Calculated properties

GGA-PBEsol gives Fe6GaTl (P4/mmm) (+1.5% biaxial strain in (001), no Poisson relaxation) an electronic density of states near the Fermi level (within about 0.2 eV) of 0.465 states/eV per atom, a spin polarisation of the electronic states near the Fermi level of -52.34 %, a maximum site-projected spin moment of 2.473 μ_B, a magnetocrystalline anisotropy energy (MAE, easy axis positive) of 0.054 meV atom⁻¹, a uniaxial magnetocrystalline anisotropy constant Ku (positive for easy axis) of 0.671 MJ/m³ and a M_orb for the most magnetic atomic species of 0.067 μ_B.